Simulation summary

Task: estimate the DFT (r2SCAN) result for Ca<sub>2</sub>NiIr<sub>2</sub> intermetallic (space group Immm, no. 71).
Answer: elastic constant (C44) 28.2 GPa, elastic constant (C55) 27.6 GPa and elastic constant (C66) 54.0 GPa